First-principles data

We ran r2SCAN+D3(BJ) on Rb4GaVF12 [P-3m1, #164] (+3% uniaxial strain along [0001], other dimensions held) and found that its elastic strain energy is 0.989 meV/atom and its applied uniaxial stress (σ > 0 for tension) is 0.575 GPa.
We ran PET-MAD-S 1.6 (machine-learned potential) on open-framework Si (Si24) [Cmcm] and found that its polycrystalline shear modulus in the Voigt-Reuss-Hill approximation is 48.93 GPa, its isotropic Young's modulus in the Voigt–Reuss–Hill (VRH) scheme is 121.5 GPa, its ΔE vs. the cubic diamond phase is 125.9 meV/atom, its Poisson's ratio (Hill) is 0.241, its Vickers hardness (empirical model) is 7.388 GPa and its longitudinal acoustic velocity (polycrystalline average) is 8.189 km/s. In the lab, Si (Fd-3m) shows a shear modulus of 65.97 GPa (298 K, quasi-isotropic), a Young's modulus of 161 GPa (polycrystal, polysilicon), a Poisson's ratio of 0.28 (298 K), a Knoop hardness of 1100 kgf/mm², or 10.79 GPa (298 K) and a longitudinal speed of sound of 8.929 km/s (298 K, quasi-isotropic).
When LuPO4 [P2_1/c, #14] is calculated with MACE-MPA-0 (machine-learned potential), the ΔE relative to P6222 is 17.53 meV/atom.
We ran DFT (r2SCAN) on AgLiTa2O6 [Cmmm, #65] and found that its atomic volume is 11.8 Å3/atom.
When Pd6GeSi2 [P-6, #174] is calculated with DFT (PBEsol), the lattice constant a is 6.556 Å, the unit-cell edge length c is 3.435 Å, the ρ_calc is 9.965 g/cc, the mean nearest-neighbour distance is 2.477 Å, the minimum distance from Ge to its nearest neighbors is 2.438 Å and the d_max from Ge to its first coordination shell is 2.741 Å.
We ran DFT (PBEsol) on Nb3Sn [Pm-3m, #221] (remark: doubtful) and found that its average v_F is 3.007 10⁵ m/s.
When TaMoN2 [P-3m1] is calculated with MACE-MPA-0 (machine-learned potential), the min. optical phonon freq. at Γ (imag. as negative) is 116.3 cm^-1.
We ran DFT (PBEsol) on CdSn3O4 [P4/mmm, #123] (remark: doubtful: it includes the strain energy of another functional's geometry) and found that its formation energy per atom is -1.01 eV/atom.